First-principles data

Formula  Space group  Case  Functional  Remark  Result
Cd4HgTe5  Imm2  -  Stillinger-Weber (force field)  -  V/N 33.9 Å^3/atom
Sr₂ZnO₂Br₂  C2/m  -  HSE06 hybrid DFT  -  E_form -2.28 eV per atom
Ba₆InGaO₁₀  I4̄2m  -  r2SCAN meta-GGA  -  ρ 6.075 g/cm³; avg. NN distance rNN 2.272 Å; a-axis lattice constant 7.243 Å; unit-cell parameter c 12.18 Å; avg. distance from Ga to its 4 NNs 1.861 Å; avg. distance from In to its 4 NNs 2.028 Å
K4Na2AsSb  P-6m2  -  GGA-PBEsol  -  incompressibility 16 GPa
MgBi₂F₈  C2/m  -  PET-MAD-S 1.6+D3(BJ) (machine-learned potential)  -  V/N 14.0 Å^3/atom
Cd₄SnTe₅  Imm2  -  DD-r2SCANH  -  calculated bandgap 1.78 eV
Hf3ZrC2S2  P3m1  -  MACE-MPA-0 (machine-learned potential)  -  incompressibility 177 GPa
Rh10ZnCd  I4/mmm  -  DFT-LDA  -  calculated bandgap 0.00 eV
Ta₄Mo₅  P3̄m1  -  GGA-PBEsol  -  lowest optical phonon frequency at Γ (imaginary shown as negative) 110.5 cm⁻¹; phonon resistivity ρph perpendicular to c at room temperature 4.379 μΩ·cm; c-axis ρe-ph at room temperature 5.616 μΩ·cm; electron-phonon mass enhancement parameter λ 0.219; mean free path of electrons at room temperature 18.70 nm
ScAgO₂  P6₃/mmc  -0.5% biaxial strain in the (0001) plane  r2SCAN meta-GGA  -  average electron effective mass 0.59 m_e
LiBaSb  P4/nmm  -  PET-MAD-S 1.6 (machine-learned potential)  -  incompressibility 31 GPa
HfZr3Ga4Sb4  I4mm  -  r2SCAN-L  -  DOS within ~0.4 eV of EF 0.654 states/eV per atom
MgPd₅  Cmmm  +2.4% biaxial strain in the (001) plane  GGA-PBEsol  without LO-TO splitting  highest optical phonon frequency at Γ 269 cm⁻¹
MoAs  P63/mmc  -  PET-OMat-S (machine-learned potential)  -  V/N 16.3 Å^3/atom
CaRhN  P4/mmm  -  SevenNet-l3i5 (machine-learned potential)  -  V/N 16.3 Å^3/atom
NiWO4  P2/c  -0.75% biaxial strain in the (010) plane  r2SCAN meta-GGA  not the ground state  lowest optical phonon frequency at Γ (imaginary shown as negative) 97.90 cm⁻¹
C15 TiCr₂  -  +1% uniaxial strain along [111], other dimensions held  AM05  -  DOS within ~0.2 eV of EF 0.547 states/eV per atom
TaV2N3  P63mc  -  MACE-MPA-0 (machine-learned potential)  doubtful: it relaxed to a cell whose proportions differ from the given one's by over 8%  lowest optical phonon frequency at Γ (imaginary shown as negative) 25.77 cm⁻¹
RbHgBiCl6  P312  -  r2SCAN meta-GGA  -  average electron effective mass 1.12 m_e
WMnFeAl  F-43m  +2% biaxial strain in the (001) plane  SevenNet-0 (machine-learned potential)  -  elastic strain energy 6.013 meV/atom; mean biaxial stress (tension positive) 4.066 GPa
In₅P₂Sb₃  I4̄m2  -  DFT-LDA  -  E_form -0.11 eV per atom
In3Al2AsSb4  R3m  -  GGA-PBEsol  -  E_form -0.11 eV per atom
K₂NaH₂F  Cm  +2.4% biaxial strain in the (001) plane  G0W0+BSE  -  binding energy of the lowest zero-momentum exciton 1.140 eV; energy of the lowest optically active exciton 5.066 eV; refractive index at λ = 589 nm from the Bethe–Salpeter equation 1.623
MoNi₃  P6₃/mmc  -  SevenNet-0 (machine-learned potential)  without LO-TO splitting  highest optical phonon frequency at Γ 265 cm⁻¹
PbBi₂S₄  R3̄m  on the lattice of CaBi2S4  mBEEF  -  calculated smallest direct gap 1.103 eV
wolframite-type ScNbO₄  P2/c  -  r2SCAN meta-GGA  -  V/N 11.7 Å^3/atom
Sn₃Ge₃Se₂Te₄  Cm  at 1.5 GPa  rVV10  -  lowest optical phonon frequency at Γ (imaginary shown as negative) 41.51 cm⁻¹
La₂PtAu  P4/mmm  -  GGA-PBEsol  -  stiffness matrix element C44 14.84 GPa; isotropically averaged Drude plasma energy 5.661 eV; Drude ħω_p (ab-plane component) 5.792 eV; Drude plasma frequency for light polarized along c 5.390 eV; orientationally averaged ρλ figure of merit 8.866 10⁻¹⁶ Ω m²; bulk resistivity × MFP, basal plane 8.307 10⁻¹⁶ Ω m²
zinc-blende MgSe  -  -  r2SCAN meta-GGA  -  average lattice thermal conductivity at room temperature 27.61 W/(m K); lattice thermal conductivity (κxx + κyy + κzz)/3 at room temperature with one isotope per element 30.59 W/(m K)
NaCa₂AlS₄  I4̄2m  -  DSH  -  calculated bandgap 5.27 eV
ZnAlAsSe  R3m  -  PBEsol+D3(BJ)  -  lowest optical phonon frequency at Γ (imaginary shown as negative) 56.37 cm⁻¹
Cd5SSe2Te2  R3m  -  r2SCAN meta-GGA  -  DOS within ~0.2 eV of EF 0.175 states/eV per atom